formula & theory & remark & binding energy of the free neutral atom to the sheet (positive if bound) [eV] \\
\hline
single chlorine adatom on a free-standing 2H-WS2 monolayer compressed biaxially by 2% & HSE06 & not checked against measurements & 0.49 \\
an adatom of Al on free-standing monolayer arsenene (buckled honeycomb) & r²SCAN+rVV10 & depends on the cell's size; not checked against measurements & 1.69 \\